With DFT-r2SCAN, we obtain for Pd₁₄VHf (P4/mmm, #123) a density of states at the Fermi energy including spin-orbit interaction of 0.98 per eV per atom.

With DFT-r2SCAN, we obtain for Ta₄CS₅ (C2/m, #12) a density of states at the Fermi energy including spin-orbit interaction of 0.17 per eV per atom and a cohesive energy per atom with spin-orbit coupling (SOC) of 6.33 eV/atom.

With DFT-r2SCAN, we obtain for PtPd₃Y₄ (Pmm2, #25) a density of states at the Fermi energy including spin-orbit interaction of 0.65 per eV per atom.

Calculations on Pt₂Zr₂Hf₃ (C2/m, #12) with DFT-r2SCAN yield a density of states at the Fermi energy including spin-orbit interaction of 0.77 per eV per atom and a cohesive energy per atom with spin-orbit coupling (SOC) of 6.33 eV/atom.

Calculations on Sr3SbO6 (R-3) with DFT-r2SCAN yield a density of states at the Fermi energy including spin-orbit interaction of 0.71 per eV per atom.

With DFT-r2SCAN, we obtain for Sr2Rh4Sn3Ge (P-4m2) a density of states at the Fermi energy including spin-orbit interaction of 0.47 per eV per atom.

With r2SCAN+rVV10, we obtain for LaSbAs₂ (Cm, #8) a density of states at the Fermi energy including spin-orbit interaction of 0.016 per eV per atom.

With DFT-r2SCAN, we obtain for AlPt₂Rh₈ (C2/m, #12) a density of states at the Fermi energy including spin-orbit interaction of 1.14 per eV per atom and a cohesive energy per atom with spin-orbit coupling (SOC) of 5.30 eV/atom.

Calculations on Ag4Au7Zn (P-1) with DFT-r2SCAN yield a density of states at the Fermi energy including spin-orbit interaction of 0.28 per eV per atom.

With DFT-r2SCAN, we obtain for Co₆Nb₄Ta₃ (R3̄m, #166) a density of states at the Fermi energy including spin-orbit interaction of 1.00 per eV per atom and a cohesive energy per atom with spin-orbit coupling (SOC) of 5.94 eV/atom.

Calculations on Sn₄AuCu₃Ca₂ (P4̄m2, #115) with DFT-r2SCAN yield a density of states at the Fermi energy including spin-orbit interaction of 0.35 per eV per atom.

Calculations on VTa₂C₃ (C2/m, #12) with DFT-r2SCAN yield a density of states at the Fermi energy including spin-orbit interaction of 0.31 per eV per atom and a cohesive energy per atom with spin-orbit coupling (SOC) of 7.70 eV/atom.

Calculations on SnInAu₁₄ (P4/mmm, #123) with DFT-r2SCAN yield a density of states at the Fermi energy including spin-orbit interaction of 0.29 per eV per atom.

With DFT-r2SCAN, we obtain for Ru₅V₄Ta (P4/mmm, #123) a density of states at the Fermi energy including spin-orbit interaction of 0.90 per eV per atom and a cohesive energy per atom with spin-orbit coupling (SOC) of 5.98 eV/atom.

With DFT-r2SCAN, we obtain for Ir₂RhMg₅ (Pbam, #55) a density of states at the Fermi energy including spin-orbit interaction of 0.23 per eV per atom and a cohesive energy per atom with spin-orbit coupling (SOC) of 3.65 eV/atom.

With DFT-r2SCAN, we obtain for HfNi4Ga3 (P4/mmm) a density of states at the Fermi energy including spin-orbit interaction of 0.47 per eV per atom.

With DFT-r2SCAN, we obtain for AuNi₆Y₁₂ (Im3̄, #204) a density of states at the Fermi energy including spin-orbit interaction of 1.07 per eV per atom.

With DFT-r2SCAN, we obtain for In₃W₂Ti₄C₃ (C2/c, #15) a density of states at the Fermi energy including spin-orbit interaction of 0.39 per eV per atom.

Calculations on Zr₃HfGe₂C₂ (P3m1, #156) with DFT-r2SCAN yield a density of states at the Fermi energy including spin-orbit interaction of 0.38 per eV per atom.

With DFT-r2SCAN, we obtain for Sn₂ZnIr₂ (Immm, #71) a density of states at the Fermi energy including spin-orbit interaction of 0.39 per eV per atom.

With DFT-r2SCAN, we obtain for BiInZr₄N₂ (P6̄m2, #187) a density of states at the Fermi energy including spin-orbit interaction of 0.62 per eV per atom.

Calculations on Pt₅Rh₂ (C2/m, #12) with DFT-r2SCAN yield a density of states at the Fermi energy including spin-orbit interaction of 1.28 per eV per atom and a cohesive energy per atom with spin-orbit coupling (SOC) of 5.20 eV/atom.

With r2SCAN+U+rVV10, we obtain for Tl2Cu3(AsF6)F6 (R-3m) a density of states at the Fermi energy including spin-orbit interaction of 0.37 per eV per atom.

Calculations on Hf3Co4Zn (R-3m) with DFT-r2SCAN yield a density of states at the Fermi energy including spin-orbit interaction of 0.32 per eV per atom and a cohesive energy per atom with spin-orbit coupling (SOC) of 5.09 eV/atom.